Relaxed structures from a DFT study of interstitial P in MgZnSe2 (P-4m2)

They can include metastable forms and reference structures, such as a clean host or a free molecule. Learned potentials proposed many of the starting structures, and made any amorphous part.

A periodic cell (Mg12PSe24Zn12, net moment 1 μB), relaxed in HSE06:
49
Lattice="-4.0806 -8.1612 -5.8158 4.0806 -8.1612 5.8158 -8.1612 4.0806 5.8158" pbc="T T T"
Zn -6.121 -5.856 -3.196
Zn -2.052 -10.137 -2.918
Se -2.025 -12.194 -1.578
Se -2.093 -8.091 -1.557
Se -1.986 -4.042 -1.603
Se -6.092 -9.205 -1.277
P -6.087 -6.981 -1.206
Mg -4.072 -12.106 -0.095
Mg -4.062 -4.127 -0.139
Mg -8.089 -4.042 -0.051
Mg -8.14 -8.1 0.094
Mg -4.061 -8.084 0.072
Se 0.059 -14.213 1.376
Se 0.056 -10.135 1.425
Se 0.07 -6.095 1.422
Se -4.096 -2.066 1.35
Se 0.085 -2.056 1.361
Se -4.013 -10.152 1.525
Se -3.989 -6.036 1.538
Se -8.127 -1.999 1.477
Se -8.165 -6.022 1.556
Zn -2.018 -2.385 2.521
Zn -1.955 -10.063 2.837
Zn -1.932 -6.184 2.837
Zn -10.186 -1.996 2.833
Zn -6.068 -2.013 2.839
Zn -6.062 -10.167 2.888
Zn -6.064 -6.06 2.859
Se -2.01 -12.05 4.199
Se -6.061 -8.104 4.235
Se 2.074 -8.137 4.232
Se -2.01 -4.2 4.21
Se -6.072 -4.022 4.245
Se -5.973 0.036 4.211
Se -6.058 -12.214 4.261
Se -1.982 -8.122 4.281
Mg -8.125 -12.207 5.727
Mg -8.118 -8.083 5.71
Mg -8.146 -4.036 5.703
Mg -8.056 -0.011 5.661
Mg -4.042 -8.116 5.776
Mg 0.068 -8.117 5.759
Mg -4.029 -4.021 5.763
Se -0.016 -6.019 7.181
Se -4.028 -6.07 7.283
Se -4.05 -2.024 7.356
Zn -6.079 -6.08 8.641
Zn -1.986 -6.066 8.667
Zn -6.099 -2.011 8.686

A periodic cell (Mg12PSe24Zn12, charge -1), relaxed in HSE06 with forces of up to 0.11 eV/Å left:
49
Lattice="-4.0806 -8.1612 -5.8158 4.0806 -8.1612 5.8158 -8.1612 4.0806 5.8158" pbc="T T T"
Zn -6.19 -6.338 -3.109
Zn -2.122 -6.147 -2.892
Zn -2.154 -10.243 -2.808
Se -6.222 -8.38 -1.568
Se -2.104 -12.314 -1.48
Se -2.166 -8.165 -1.474
Se -2.139 -4.102 -1.521
P -6.191 -5.322 -1.103
Mg -0.065 -8.136 -0.051
Mg -4.265 -7.967 -0.052
Mg -0.052 -4.105 -0.056
Mg -0.029 -12.305 -0.025
Mg -8.18 -8.074 0.001
Mg -8.155 -4.228 0.028
Mg -4.212 -4.231 -0.015
Se -0.011 -14.381 1.425
Se -0.005 -10.202 1.409
Se -4.18 -10.112 1.389
Se -0.016 -6.117 1.498
Se -4.089 -2.164 1.544
Se -0.03 -2.097 1.5
Se -8.244 -2.127 1.591
Se -8.274 -6.177 1.702
Se -4.066 -6.135 1.683
Zn -2.107 -9.893 2.614
Zn 2.002 -10.255 2.872
Zn -6.134 -10.228 2.896
Zn 2.022 -6.156 2.889
Zn -2.009 -6.026 2.949
Zn -2.07 -2.191 2.882
Zn -6.144 -2.074 2.89
Zn -6.157 -6.153 2.97
Se -6.089 -12.301 4.24
Se -6.124 -8.225 4.329
Se 2.027 -8.221 4.255
Se -2.048 -8.027 4.268
Se -6.151 -4.087 4.324
Se -6.149 -0.027 4.289
Se -2.054 -4.092 4.383
Se -2.11 -11.149 4.63
Mg -8.139 3.99 5.737
Mg -0.032 -8.361 5.754
Mg -4.056 -8.303 5.813
Mg -4.127 -4.106 5.856
Mg -0.019 -4.114 5.878
Se -0.079 -6.265 7.206
Se -4.117 -6.206 7.307
Se -4.108 -2.028 7.327
Zn -2.051 -6.183 8.68

A periodic cell (Mg12PSe24Zn12, charge -3), relaxed in HSE06 with forces of up to 0.11 eV/Å left:
49
Lattice="-4.0806 -8.1612 -5.8158 4.0806 -8.1612 5.8158 -8.1612 4.0806 5.8158" pbc="T T T"
Zn -6.513 -6.132 -2.665
Se -2.026 -8.092 -1.586
Se -2.026 -4.135 -1.643
Se -1.97 -12.264 -1.474
Se -6.183 -8.247 -1.357
Se -6.318 -4.007 -1.398
Mg -4.086 -4.053 -0.156
Mg -4.033 -8.194 0.015
Mg -0.029 -4.063 -0.033
Mg -8.492 -3.787 0
Mg -3.992 -12.293 0.098
Mg -8.128 -8.156 0.26
Se -3.979 -6.042 1.4
Se -8.192 -5.915 1.434
Se -0.026 -10.259 1.455
Se -0.001 -6.138 1.504
Se -3.85 -2.1 1.511
Se 0.108 -1.996 1.498
Se -4.164 -10.226 1.582
Se -7.644 -2.011 1.748
Se -0.53 -14.271 1.804
Zn -10.137 -2.032 2.478
Zn -6.084 -5.813 2.695
Zn -2.065 -10.251 2.856
Zn -2.029 -6.157 2.933
Zn 2.028 -6.151 2.947
Zn -1.863 -2.037 2.939
Zn -10.122 -6.124 2.951
Zn -5.741 -2.051 3.101
Zn -6.175 -10.254 3.373
Se -6.168 -7.771 3.976
Se -6.232 -12.706 4.052
Se -2.099 -8.216 4.285
Se 2.092 -8.202 4.311
Se -1.947 -4.107 4.34
Se -5.95 -4.068 4.427
Se -6.011 -0.065 4.474
Mg -4.341 -8.483 5.706
Mg -7.953 -8.397 5.839
Mg 0.006 -8.258 5.756
Mg -8.136 -4.11 5.751
Mg -7.987 -12 5.867
P -6.191 -10.196 5.883
Mg -3.941 -4.151 5.963
Se -4.227 -6.353 7.172
Se -0.164 -6.27 7.286
Se -4.039 -2.102 7.487
Zn -2.242 -6.493 8.558
Zn -6.148 -6.126 8.679

A periodic cell (Mg12PSe24Zn12, charge +5), relaxed in HSE06:
49
Lattice="-4.0806 -8.1612 -5.8158 4.0806 -8.1612 5.8158 -8.1612 4.0806 5.8158" pbc="T T T"
P -4.067 -8.185 -5.498
Se -4.096 -6.35 -4.225
Zn -6.286 -6.202 -2.736
Se -2.124 -4.216 -1.458
Se -6.189 -4.12 -1.505
Se -2.087 -12.129 -1.41
Se -6.098 -8.201 -1.43
Se -2.01 -8.16 -1.371
Mg -8.17 -8.06 -0.054
Mg -0.033 -12.307 0.033
Mg -0.085 -4.048 0.006
Mg -4.169 -12.181 0.056
Mg -4.061 -8.167 0.095
Mg 0.051 -8.183 0.102
Mg -4.183 -4.141 0.053
Mg -8.029 -4.095 0.219
Se 0.007 -6.08 1.544
Se -4.134 -2.072 1.521
Se -8.143 -1.973 1.535
Se -0.027 -10.271 1.571
Se -4.059 -10.212 1.62
Se -8.133 -6.178 1.592
Se -4.082 -6.139 1.578
Se -0.002 -1.852 1.587
Zn -6.047 -9.661 2.751
Zn -6.08 -6.069 2.946
Zn -2.052 -6.107 2.901
Zn -6.132 -2.103 2.925
Zn -2.026 -10.211 3.017
Zn -10.004 -2.162 3.041
Zn -2.233 -1.976 2.975
Zn -10.004 -6.016 3.08
Se -1.958 -4.04 4.212
Se -1.899 -8.129 4.282
Se -6.182 -4.077 4.316
Se -6.131 -8.035 4.435
Se -6.18 -0.122 4.399
Se 2.336 -8.193 4.749
Se -6.377 -12.251 4.784
Mg -4.048 -4.049 5.55
Mg -3.968 -8.248 5.688
Mg -0.062 -8.148 5.982
Se -4.075 -6.101 7.3
Se -4.064 -2.035 7.338
Se -0.036 -6.058 7.396
Zn -6.166 -6.605 8.542
Zn -2.014 -6.607 8.584
Zn -6.175 -1.555 8.566
Mg -4.031 -4.074 8.767

A periodic cell (Mg12PSe24Zn12, charge -2, net moment 1 μB), relaxed in HSE06:
49
Lattice="-4.0806 -8.1612 -5.8158 4.0806 -8.1612 5.8158 -8.1612 4.0806 5.8158" pbc="T T T"
Zn -6.493 -6.091 -2.671
Se -1.899 -12.206 -1.663
Se -1.925 -8.142 -1.491
Se -2.031 -4.072 -1.465
Se -6.096 -8.186 -1.418
Se -6.345 -4.024 -1.36
Mg -3.979 -8.177 0.004
Mg -4.145 -4.06 -0.041
Mg -3.769 -12.451 0.053
Mg -8.123 -8.103 0.112
Mg -0.015 -4.043 0.086
Mg -8.59 -3.757 0.088
Se -1.112 -14.156 1.168
Se -4.033 -10.296 1.425
Se -8.132 -5.932 1.409
Se -0.051 -10.3 1.48
Se 0.01 -6.155 1.521
Se -3.964 -6.09 1.459
Se 0.113 -1.912 1.485
Se -3.815 -2.077 1.555
Se -7.585 -2.037 1.728
Zn -6.067 -6.008 2.731
Zn -6.125 -10.279 2.787
Zn -2.069 -10.254 2.919
Zn 1.954 -10.238 2.889
Zn -10.098 -6.059 2.864
Zn -9.804 -2.001 2.943
Zn -1.999 -6.2 2.981
Zn -1.822 -2.06 2.966
Zn -5.684 -2.05 3.134
Se -6.103 -8.094 3.934
Se -6.247 -12.392 4.038
Se 2.04 -8.211 4.253
Se -1.83 -4.136 4.348
Se -2.14 -8.241 4.354
Se -5.961 -4.16 4.364
Se -6.085 -0.005 4.444
Mg -7.952 -8.283 5.738
Mg -8.081 -12.012 5.815
Mg -4.415 -8.502 5.843
Mg 0.003 -8.223 5.799
Mg -3.907 -4.236 5.834
Mg -8.056 -4.141 5.841
P -6.442 -10.169 6.606
Se -4.276 -6.327 7.219
Se -4.1 -2.117 7.235
Se -0.282 -6.266 7.375
Zn -2.323 -6.321 8.648
Zn -6.092 -2.078 8.71

A periodic cell (Mg12PSe24Zn12, charge +5), relaxed in DD-RSH-CAM with forces of up to 0.14 eV/Å left:
49
Lattice="-4.0806 -8.1612 -5.8158 4.0806 -8.1612 5.8158 -8.1612 4.0806 5.8158" pbc="T T T"
P -4.059 -8.184 -5.517
Se -4.096 -6.36 -4.251
Zn -6.28 -6.202 -2.735
Se -6.19 -4.119 -1.489
Se -2.089 -12.138 -1.393
Se -6.099 -8.203 -1.411
Se -2.009 -8.16 -1.354
Se -2.129 -4.208 -1.441
Mg -0.035 -12.303 0.032
Mg -8.168 -8.07 -0.045
Mg -0.087 -4.052 0.003
Mg -4.168 -12.182 0.059
Mg -4.059 -8.167 0.095
Mg 0.05 -8.184 0.106
Mg -4.186 -4.142 0.056
Mg -8.034 -4.094 0.215
Se 0.005 -6.079 1.53
Se -4.13 -2.068 1.505
Se -8.149 -1.972 1.52
Se -0.028 -10.272 1.559
Se -4.057 -10.211 1.606
Se -8.143 -6.178 1.577
Se -4.089 -6.141 1.566
Se -0.004 -1.844 1.56
Zn -6.045 -9.665 2.759
Zn -6.087 -6.07 2.949
Zn -2.054 -6.107 2.9
Zn -6.133 -2.1 2.925
Zn -2.026 -10.21 3.016
Zn -10.01 -2.16 3.044
Zn -2.23 -1.976 2.976
Zn -10.013 -6.019 3.083
Se -1.958 -4.042 4.228
Se -1.903 -8.126 4.299
Se -6.18 -4.075 4.333
Se -6.176 -0.118 4.417
Se -6.129 -8.038 4.456
Se 2.346 -8.191 4.741
Se -6.379 -12.248 4.766
Mg -4.047 -4.051 5.553
Mg -3.967 -8.237 5.697
Mg -0.057 -8.149 5.973
Se -4.07 -6.088 7.295
Se -4.065 -2.048 7.332
Se -0.024 -6.064 7.377
Zn -6.167 -6.591 8.552
Zn -2.004 -6.599 8.591
Zn -6.179 -1.571 8.577
Mg -4.029 -4.074 8.756

A periodic cell (Mg12PSe24Zn12, charge +4, net moment 1 μB), relaxed in DD-RSH-CAM with forces of up to 0.14 eV/Å left:
49
Lattice="-4.0806 -8.1612 -5.8158 4.0806 -8.1612 5.8158 -8.1612 4.0806 5.8158" pbc="T T T"
P -4.063 -8.171 -5.484
Se -4.015 -6.327 -4.204
Zn -6.22 -6.195 -2.751
Se -6.157 -4.11 -1.491
Se -2.093 -4.122 -1.483
Se -2.08 -12.225 -1.438
Se -6.093 -8.201 -1.408
Se -2.009 -8.168 -1.379
Mg -0.051 -12.338 0.036
Mg -4.129 -12.199 0.047
Mg -8.147 -8.11 0.008
Mg -4.128 -4.127 0.04
Mg -0.056 -4.004 -0.016
Mg -4.052 -8.174 0.097
Mg 0.039 -8.173 0.094
Mg -8.017 -4.1 0.199
Se -0.084 -10.282 1.507
Se -0.047 -6.046 1.47
Se -4.071 -2.05 1.494
Se -8.096 -1.999 1.547
Se -4.09 -10.225 1.604
Se -8.116 -6.172 1.584
Se -4.099 -6.131 1.551
Se 0.078 -1.864 1.585
Zn -6.074 -9.737 2.811
Zn 1.883 -10.378 2.874
Zn -2.061 -6.111 2.887
Zn 1.872 -5.956 2.899
Zn -6.064 -2.094 2.937
Zn -2.049 -10.194 2.998
Zn -6.076 -6.067 2.97
Zn -2.15 -1.982 2.964
Zn -10.002 -6.073 3.088
Zn -9.981 -2.116 3.061
Se 1.952 -8.172 4.248
Se -1.952 -4.051 4.238
Se -2 -8.123 4.311
Se -6.136 -4.069 4.364
Se -6.129 -0.096 4.412
Se -6.14 -8.049 4.462
Se -6.348 -12.232 4.784
Mg -4.009 -4.063 5.625
Mg -4.018 -8.216 5.778
Mg -0.067 -8.156 5.897
Se -4.07 -6.088 7.341
Se 0.022 -6.092 7.358
Se -4.088 -2.062 7.369
Zn -1.97 -6.541 8.607
Mg -4.04 -4.081 8.826

A periodic cell (Mg12PSe24Zn12, charge +3), relaxed in DD-RSH-CAM:
49
Lattice="-4.0806 -8.1612 -5.8158 4.0806 -8.1612 5.8158 -8.1612 4.0806 5.8158" pbc="T T T"
P -4.05 -8.17 -5.497
Se -3.91 -6.317 -4.184
Zn -6.156 -6.194 -2.781
Se -2.099 -12.296 -1.509
Se -6.103 -4.111 -1.499
Se -2.088 -4.048 -1.546
Se -6.078 -8.198 -1.416
Se -2.008 -8.174 -1.367
Mg -0.082 -12.43 -0.028
Mg -4.097 -12.219 0.048
Mg -4.076 -4.11 0.04
Mg -8.1 -8.152 0.076
Mg -4.058 -8.182 0.121
Mg 0.041 -8.162 0.102
Mg -7.957 -4.101 0.199
Se -0.173 -5.956 1.338
Se -0.204 -10.354 1.375
Se -4.027 -2.033 1.499
Se -4.124 -10.243 1.623
Se -8.091 -6.164 1.607
Se -4.111 -6.12 1.558
Se -8.053 -2.017 1.587
Se 0.175 -1.872 1.605
Zn 1.754 -10.345 2.751
Zn 1.747 -5.98 2.756
Zn -2.071 -6.113 2.902
Zn -2.065 -10.188 2.987
Zn -6.066 -9.934 2.983
Zn -6.067 -6.081 3.006
Zn -6.009 -2.076 2.966
Zn -2.084 -1.99 2.954
Zn -9.993 -6.094 3.108
Zn -9.962 -2.099 3.093
Se 1.587 -8.164 3.9
Se -2.066 -8.126 4.329
Se -1.953 -4.052 4.26
Se -6.094 -4.065 4.401
Se -6.067 -0.063 4.425
Se -6.122 -8.08 4.478
Se -6.225 -12.231 4.727
Mg -3.977 -4.068 5.718
Mg -8.21 0.181 5.726
Mg -0.044 -8.152 5.846
Mg -4.031 -8.179 5.874
Se -4.039 -6.062 7.417
Se 0.046 -6.107 7.371
Se -4.075 -2.091 7.435
Zn -1.921 -6.362 8.749
Mg -4.223 -4.085 9.022

A periodic cell (Mg12PSe24Zn12, charge +2, net moment 1 μB), relaxed in DD-RSH-CAM with forces of up to 0.17 eV/Å left:
49
Lattice="-4.0806 -8.1612 -5.8158 4.0806 -8.1612 5.8158 -8.1612 4.0806 5.8158" pbc="T T T"
P -3.795 -8.131 -5.306
Se -4.096 -6.272 -4.063
Zn -1.946 -10.175 -2.744
Zn -6.272 -6.145 -2.718
Se -2.064 -12.293 -1.507
Se -2.07 -4.028 -1.466
Se -6.184 -8.164 -1.355
Se -2.02 -8.133 -1.425
Se -6.103 -4.068 -1.443
Mg -0.037 -12.437 -0.022
Mg -4.081 -12.238 0.022
Mg -4.069 -8.079 0.028
Mg -0.027 -3.881 -0.013
Mg -8.207 -8.187 0.142
Mg -0.001 -8.165 0.086
Mg -8.117 -4.074 0.114
Mg -4.087 -4.1 0.076
Se -0.11 -10.346 1.396
Se -3.971 -10.153 1.418
Se -0.13 -5.984 1.397
Se -8.152 -1.997 1.549
Se -8.18 -6.127 1.58
Se -4.133 -6.109 1.58
Se -4.129 -2.06 1.568
Se -0.041 -1.849 1.726
Zn 1.845 -10.316 2.8
Zn 1.812 -6.053 2.826
Zn -2.044 -10.213 2.945
Zn -5.894 -10.07 2.851
Zn -2.077 -6.121 2.921
Zn -6.147 -6.117 2.99
Zn -6.15 -2.057 2.993
Zn -10.063 -2.028 3.06
Zn -2.217 -1.995 3.065
Se -5.716 -12.264 4.023
Se 1.775 -8.194 4.079
Se -2.063 -8.158 4.324
Se -2.022 -4.085 4.329
Se -6.12 -8.18 4.379
Se -6.142 -4.085 4.389
Se -6.112 0.005 4.387
Mg -0.04 -8.26 5.828
Mg -4.063 -4.092 5.787
Mg -4.066 -8.137 5.854
Se 0.137 -6.193 7.217
Se -4.047 -6.071 7.443
Se -4.073 -2.132 7.467
Zn -1.802 -6.28 8.655
Mg -4.024 -4.101 9.269

A periodic cell (Mg12PSe24Zn12, charge +1), relaxed in DD-RSH-CAM with forces of up to 0.13 eV/Å left:
49
Lattice="-4.0806 -8.1612 -5.8158 4.0806 -8.1612 5.8158 -8.1612 4.0806 5.8158" pbc="T T T"
Se -3.859 -6.4 -4.236
P -4.986 -6.471 -2.23
Se -5.892 -8.491 -1.646
Se -1.983 -12.302 -1.503
Se -1.888 -8.264 -1.542
Se -2.001 -4.113 -1.509
Mg -4.104 -12.088 -0.151
Mg -4.141 -4.22 -0.164
Mg -8.045 -8.156 -0.111
Mg -3.91 -8.128 -0.047
Mg -0.017 -12.332 0.086
Mg -8.299 -3.995 0.115
Se -4.028 -2.105 1.316
Se 0.054 -6.172 1.441
Se -8.052 -6.147 1.417
Se 0.168 -2.171 1.415
Se -0.035 -10.262 1.529
Se -4.086 -10.148 1.471
Se -4.066 -6.133 1.48
Se -8.033 -1.952 1.529
Zn -1.969 -2.268 2.568
Zn -1.993 -6.051 2.818
Zn -5.952 -2.068 2.846
Zn -2.776 -13.486 2.907
Zn -6.123 -10.164 2.878
Zn 1.995 -10.231 2.921
Zn -2.084 -9.904 2.851
Zn -10.055 -6.216 2.871
Zn -6.072 -6.154 2.915
Zn -9.93 -2.089 3.002
Se -2.059 -4.045 4.216
Se -5.994 0.004 4.206
Se -6.131 -12.221 4.271
Se 2.039 -8.157 4.271
Se -2.037 -7.973 4.314
Se -6.057 -4.087 4.258
Se -6.164 -8.185 4.353
Se -2.226 -11.744 4.455
Mg -8.042 -0.105 5.703
Mg -8.173 3.894 5.718
Mg -4.082 -8.123 5.789
Mg 0.02 -8.148 5.772
Mg -8.045 -4.167 5.81
Mg -4.053 -4.07 5.779
Se -0.266 -5.994 7.124
Se -4.04 -2.004 7.246
Se -4.183 -6.092 7.29
Zn -2.191 -6.095 8.69
Zn -6.078 -2.051 8.658

A periodic cell (Mg12PSe24Zn12, net moment 1 μB), relaxed in DD-RSH-CAM:
49
Lattice="-4.0806 -8.1612 -5.8158 4.0806 -8.1612 5.8158 -8.1612 4.0806 5.8158" pbc="T T T"
Zn -6.121 -5.848 -3.214
Zn -2.054 -10.135 -2.917
Se -2.025 -12.193 -1.563
Se -1.986 -4.043 -1.587
Se -2.093 -8.091 -1.539
Se -6.092 -9.189 -1.277
P -6.085 -6.981 -1.201
Mg -4.072 -12.106 -0.095
Mg -4.061 -4.124 -0.137
Mg -8.092 -4.04 -0.048
Mg -8.139 -8.106 0.095
Mg -4.063 -8.088 0.075
Se -4.098 -2.063 1.336
Se 0.087 -2.055 1.345
Se 0.066 -14.214 1.357
Se 0.057 -10.136 1.409
Se 0.069 -6.093 1.405
Se -4.01 -10.156 1.516
Se -8.166 -6.024 1.542
Se -3.986 -6.036 1.525
Se -8.126 -1.998 1.463
Zn -2.018 -2.385 2.519
Zn -1.951 -10.069 2.84
Zn -1.929 -6.182 2.841
Zn -10.185 -1.997 2.834
Zn -6.067 -2.012 2.839
Zn -6.063 -10.167 2.889
Zn -6.063 -6.06 2.858
Se -2.011 -12.059 4.217
Se -6.059 -8.103 4.248
Se 2.073 -8.139 4.248
Se -2.011 -4.196 4.228
Se -5.972 0.036 4.227
Se -6.058 -12.214 4.275
Se -1.984 -8.124 4.296
Se -6.072 -4.022 4.259
Mg -8.123 -12.208 5.725
Mg -8.116 -8.083 5.707
Mg -8.144 -4.036 5.703
Mg -8.054 -0.01 5.661
Mg -4.042 -8.115 5.776
Mg 0.065 -8.119 5.757
Mg -4.031 -4.022 5.764
Se -0.025 -6.021 7.161
Se -4.03 -6.071 7.27
Se -4.053 -2.028 7.347
Zn -6.08 -6.081 8.642
Zn -1.988 -6.066 8.667
Zn -6.104 -2.012 8.689

A periodic cell (Mg12PSe24Zn12, charge -1), relaxed in DD-RSH-CAM with forces of up to 0.11 eV/Å left:
49
Lattice="-4.0806 -8.1612 -5.8158 4.0806 -8.1612 5.8158 -8.1612 4.0806 5.8158" pbc="T T T"
Zn -6.189 -6.34 -3.122
Zn -2.126 -6.145 -2.889
Zn -2.159 -10.243 -2.806
Se -2.104 -12.314 -1.465
Se -6.223 -8.37 -1.55
Se -2.164 -8.163 -1.458
Se -2.14 -4.101 -1.502
P -6.191 -5.319 -1.097
Mg -0.062 -8.137 -0.052
Mg -0.052 -4.106 -0.057
Mg -0.027 -12.304 -0.028
Mg -8.184 -8.077 0.004
Mg -4.262 -7.97 -0.049
Mg -8.153 -4.226 0.03
Mg -4.215 -4.23 -0.012
Se -0.007 -14.38 1.403
Se -0.003 -10.203 1.393
Se -4.183 -10.117 1.375
Se -0.015 -6.118 1.482
Se -4.085 -2.162 1.533
Se -0.03 -2.096 1.482
Se -8.247 -2.126 1.581
Se -8.279 -6.178 1.692
Se -4.061 -6.137 1.673
Zn -2.108 -9.892 2.61
Zn 2.001 -10.258 2.873
Zn -6.134 -10.229 2.898
Zn 2.021 -6.156 2.89
Zn -2.067 -2.183 2.886
Zn -6.143 -2.073 2.89
Zn -6.158 -6.152 2.968
Zn -2.004 -6.027 2.952
Se -6.087 -12.301 4.257
Se -6.123 -8.224 4.341
Se 2.026 -8.223 4.269
Se -2.049 -8.03 4.285
Se -6.149 -4.087 4.337
Se -6.149 -0.027 4.304
Se -2.056 -4.088 4.397
Se -2.11 -11.164 4.626
Mg -8.139 3.989 5.734
Mg -0.031 -8.361 5.754
Mg -4.058 -8.302 5.815
Mg -4.127 -4.106 5.856
Mg -0.021 -4.114 5.876
Se -0.084 -6.263 7.187
Se -4.117 -6.204 7.294
Se -4.108 -2.029 7.315
Zn -2.05 -6.182 8.681

A periodic cell (Mg12PSe24Zn12, charge -2, net moment 1 μB), relaxed in DD-RSH-CAM:
49
Lattice="-4.0806 -8.1612 -5.8158 4.0806 -8.1612 5.8158 -8.1612 4.0806 5.8158" pbc="T T T"
Zn -6.495 -6.09 -2.668
Se -1.901 -12.204 -1.654
Se -1.926 -8.145 -1.471
Se -6.095 -8.188 -1.402
Se -2.031 -4.068 -1.444
Se -6.342 -4.02 -1.346
Mg -3.981 -8.178 0.007
Mg -4.146 -4.06 -0.04
Mg -3.769 -12.451 0.053
Mg -8.122 -8.104 0.116
Mg -0.014 -4.043 0.089
Mg -8.589 -3.757 0.087
Se -1.099 -14.153 1.169
Se -4.032 -10.297 1.411
Se -3.964 -6.091 1.445
Se -8.136 -5.933 1.393
Se -0.05 -10.301 1.462
Se 0.009 -6.154 1.51
Se -3.814 -2.078 1.538
Se 0.11 -1.909 1.467
Se -7.585 -2.036 1.716
Zn -6.069 -5.998 2.728
Zn -6.122 -10.279 2.789
Zn -2.066 -10.254 2.916
Zn 1.954 -10.241 2.887
Zn -10.102 -6.055 2.862
Zn -2.001 -6.202 2.982
Zn -1.821 -2.06 2.967
Zn -9.803 -2 2.953
Zn -5.682 -2.049 3.135
Se -6.102 -8.087 3.94
Se -6.246 -12.398 4.045
Se 2.036 -8.213 4.264
Se -2.141 -8.244 4.368
Se -5.964 -4.157 4.38
Se -1.831 -4.137 4.362
Se -6.084 -0.008 4.463
Mg -7.952 -8.285 5.734
Mg -8.081 -12.009 5.812
Mg -4.416 -8.502 5.841
Mg 0 -8.224 5.799
Mg -3.907 -4.236 5.834
Mg -8.056 -4.14 5.844
P -6.441 -10.17 6.598
Se -4.278 -6.327 7.2
Se -4.097 -2.118 7.223
Se -0.282 -6.266 7.36
Zn -2.325 -6.33 8.645
Zn -6.09 -2.079 8.71

A periodic cell (Mg12PSe24Zn12, charge -3), relaxed in DD-RSH-CAM:
49
Lattice="-4.0806 -8.1612 -5.8158 4.0806 -8.1612 5.8158 -8.1612 4.0806 5.8158" pbc="T T T"
Zn -6.523 -6.131 -2.656
Se -2.027 -8.092 -1.569
Se -2.023 -4.134 -1.628
Se -1.97 -12.264 -1.458
Se -6.315 -4.003 -1.382
Se -6.181 -8.248 -1.343
Mg -4.084 -4.057 -0.157
Mg -4.034 -8.194 0.016
Mg -0.03 -4.063 -0.03
Mg -8.494 -3.784 0
Mg -3.994 -12.291 0.097
Mg -8.125 -8.157 0.263
Se -0.025 -10.261 1.438
Se -3.978 -6.044 1.387
Se -8.197 -5.915 1.418
Se -0.003 -6.138 1.493
Se -3.848 -2.102 1.491
Se 0.108 -1.994 1.481
Se -4.165 -10.226 1.566
Se -7.644 -2.008 1.747
Se -0.534 -14.272 1.802
Zn -10.141 -2.033 2.487
Zn -6.087 -5.8 2.689
Zn -2.065 -10.253 2.854
Zn -2.032 -6.158 2.936
Zn 2.028 -6.15 2.947
Zn -1.862 -2.035 2.937
Zn -10.123 -6.125 2.952
Zn -5.733 -2.05 3.104
Zn -6.172 -10.254 3.365
Se -6.17 -7.765 3.975
Se -6.23 -12.711 4.051
Se -2.101 -8.22 4.3
Se 2.094 -8.201 4.326
Se -5.952 -4.065 4.447
Se -1.948 -4.105 4.352
Se -6.011 -0.068 4.496
Mg -4.347 -8.485 5.705
Mg -7.948 -8.401 5.838
Mg 0.007 -8.258 5.754
Mg -8.137 -4.109 5.754
Mg -7.981 -11.998 5.866
P -6.19 -10.197 5.88
Mg -3.94 -4.151 5.964
Se -4.228 -6.352 7.154
Se -0.164 -6.268 7.267
Se -4.036 -2.104 7.474
Zn -2.243 -6.508 8.553
Zn -6.146 -6.125 8.679

A periodic cell (Mg12PSe24Zn12, charge +2, atomic moments summing to 0.5 μB), relaxed in r2SCAN+rVV10:
49
Lattice="-4.0806 -8.1612 -5.8158 4.0806 -8.1612 5.8158 -8.1612 4.0806 5.8158" pbc="T T T"
P -3.835 -8.163 -5.288
Se -4.083 -6.25 -4.054
Zn -1.931 -10.18 -2.747
Zn -6.253 -6.147 -2.732
Se -2.067 -12.284 -1.523
Se -6.101 -4.072 -1.477
Se -2.077 -4.028 -1.497
Se -6.181 -8.165 -1.392
Se -2.01 -8.138 -1.447
Mg -0.037 -12.431 -0.02
Mg -4.085 -12.226 0.025
Mg -4.07 -8.083 0.018
Mg -0.029 -3.895 -0.024
Mg -8.2 -8.175 0.128
Mg 0.007 -8.164 0.085
Mg -8.097 -4.07 0.123
Mg -4.089 -4.092 0.071
Se -0.11 -10.341 1.423
Se -3.984 -10.148 1.449
Se -0.132 -5.987 1.421
Se -8.168 -6.125 1.601
Se -4.13 -6.108 1.596
Se -4.132 -2.053 1.59
Se -8.155 -1.991 1.575
Se -0.036 -1.907 1.758
Zn 1.839 -10.297 2.81
Zn 1.811 -6.034 2.822
Zn -2.046 -10.209 2.945
Zn -5.898 -10.061 2.869
Zn -2.079 -6.122 2.922
Zn -6.136 -6.111 2.993
Zn -6.153 -2.043 2.993
Zn -10.07 -2.035 3.057
Zn -2.217 -2.006 3.061
Se -5.725 -12.236 4.05
Se 1.729 -8.177 4.059
Se -2.068 -8.158 4.299
Se -2.023 -4.086 4.311
Se -6.118 -8.168 4.36
Se -6.139 -4.075 4.366
Se -6.108 0.022 4.36
Mg -0.054 -8.235 5.847
Mg -4.061 -4.081 5.788
Mg -4.067 -8.131 5.857
Se 0.121 -6.17 7.26
Se -4.049 -6.066 7.458
Se -4.076 -2.111 7.473
Zn -1.814 -6.239 8.681
Mg -4.047 -4.085 9.281
